Computed values

UTi₂O₆ (space group C2/m)
functional: r2SCAN+U
effective density of states at the valence band edge at room temperature: 5.6e+20 cm⁻³
ΔE to next VB (same spin): 0.19 eV
magnitude of the VBM offset between spin channels: 2.37 eV

LiCu₂BP₂O₈(OH)₂ (space group C2/c)
functional: r2SCAN
effective density of states at the valence band edge at room temperature: 1.7e+20 cm⁻³
ΔE to next VB (same spin): 0.00 eV
magnitude of the VBM offset between spin channels: 0.29 eV

C₁₁H₁₅CuN₃O₅ (space group P-1)
functional: r2SCAN+rVV10
effective density of states at the valence band edge at room temperature: 1.1e+21 cm⁻³
ΔE to next VB (same spin): 0.00 eV
magnitude of the VBM offset between spin channels: 0.00 eV

Li3Mn4PaO12 (space group Im-3)
functional: r2SCAN+U
effective density of states at the valence band edge at room temperature: 9.6e+20 cm⁻³
ΔE to next VB (same spin): 0.00 eV
magnitude of the VBM offset between spin channels: 0.21 eV